| formula | space group | system | theory | remark | result |
|---|---|---|---|---|---|
| bare platinum (111) facet | - | etch step CH3F(g) → CH3 (on 1 Pt) + F (on 1 Pt) (CH3F breaking its C-F bond), periodic surface cell, 1.07 nm² in area | r2SCAN+rVV10 | its electronic state is in doubt | F-C separation at the saddle point (bond broken in the reaction) 1.92 Å; lower limit of the imaginary vibrational frequency at the transition state 666 cm^-1 |
| single O atom inserted into amorphous Ti42Si8N50 | - | mean over sampled cells, zero-point vibrations neglected | PBEsol on rescaled r2SCAN geometries | not checked against measurements; a saddle's energy may be too low, if the glass itself settled; for H in metallic glasses such barriers are mostly above the measured ones; a learned potential made the glass | permeation activation energy (per atom, referenced to gas-phase triplet O2) -2.02 eV; Ea for diffusion 2.38 eV |
| clean Si(100)-p(2×2) with buckled dimers | - | surface Si atom (bonded to 3 Si, and to Ti of the adsorbate; 0.1 Å below the adsorbate-free surface's top heavy atom; one of 2 alike) beside intact adsorbed Ti(OMe)4, surface coverage 0.85 nm⁻² | r2SCAN ΔSCF on r2SCAN+rVV10 geometries | its lab check passed, but had no case like this | binding energy Eb of the silicon 2p3/2 level with respect to the vacuum level of the surface without adsorbates (calibrated to one measured line) 103.62 eV; XPS chemical shift of Si 2p3/2 from the substrate component -0.62 eV; ΔBE_initial(Si 2p3/2) vs. substrate peak -0.56 eV; final-state contribution to the Si 2p3/2 core-level shift relative to the substrate peak -0.06 eV |
| OH⁻-induced Si–C bond scission in Si(CH3)2(OH)–CH3 (low-k OSG cluster model) in aqueous solution | - | direct mechanism with no adduct intermediate, 3 additional explicit waters, etchant concentration 1 mol/L | ωB97M-V/C-PCM//B3LYP-D4 | this method missed its lab check; the change with temperature is unreliable; B3LYP-D4 and ωB97M-V disagree, so the saddle may be misplaced | base-10 logarithm of the per-bond Eyring rate in s⁻¹ at 80 °C and an etchant concentration of 1 mol L⁻¹ -10.3 |
| coincidence interface of Si-terminated CoSi2(111) with N-terminated wurtzite AlN(000-1) | - | surface cell ratio 9:13, misorientation 13.9°, ε1 = 0.7% and ε2 = 0.7% in AlN | PBEsol | the same calculation in r2SCAN missed its lab check; an idealized interface; depends a little on the partner's thickness | Wad 3.56 J/m² |
| reaction Ni(CH2CHCH2)(Cp)* → Ni(CH2CHCH2)* + (Cp)* on Si-terminated NiSi2(111) | - | - | harmonic transition-state theory on rev-vdW-DF2 | this method missed its lab check on barriers; DFT didn't follow the whole path | log10 of the rate constant of the forward reaction in s⁻¹ at 200 °C 8.6; log10 of the rate constant of the forward reaction in s⁻¹ at 300 °C 9.4; log10 of the rate constant of the forward reaction in s⁻¹ at 400 °C 10.0; base-10 logarithm of the per-site reverse rate constant in s⁻¹ at 300 °C and unit coverages -2.2; reactive sticking coefficient at 300 °C (log10) 0.0 |
| CCHC(O)CHC adsorbed on the Ru(0001) surface | - | - | r2SCAN+rVV10//rev-vdW-DF2 | the same calculation in rev-vdW-DF2 missed its lab check | formation energy E_f with respect to gaseous CH4, H2O and H2 5.32 eV |
| Zr3Ga5 | Cmcm | r2SCAN structure, axes b < a < c | HSE06 | - | average carrier speed at the Fermi level 5.43 ×10⁵ m/s |